DFT results

Within r²SCAN, from the elastic constants, the aluminum tungsten oxide Al2WO6 [P-31m, no. 162] is found to have a compressional wave speed in the polycrystal of 8.87 km s⁻¹, a S-wave velocity VS of the polycrystalline aggregate of 5.32 km s⁻¹ and an elastic Debye temperature of 829 K.